Calculated properties

Calculations on Sr2PbS3 in Immm with MACE-MPA-0 (machine-learned potential) yield a formation energy per atom of -1.62 eV/atom.

Calculations on MgZn5S6 in C222 with PET-MAD-S 1.6 (machine-learned potential) yield a formation energy per atom of -1.13 eV/atom.

Calculations on Mo4AlSn in I422 with LDA yield a formation energy per atom of 0.28 eV/atom.

Calculations on Sc4RuPd2Zn in R-3m with LDA (remark: doubtful: it includes the strain energy of another functional's geometry) yield a formation energy per atom of -0.70 eV/atom.